Task: estimate the HSE06 hybrid DFT result for BiCuTeO6 in No. 7.
Answer: theoretical bandgap energy 0.43 eV

Task: estimate the r2SCAN+U result for ZnNiMnF6 in No. 163.
Answer: Vzz(F) -7.95 ×10²¹ V/m² and asymmetry parameter of the electric field gradient at F 0.40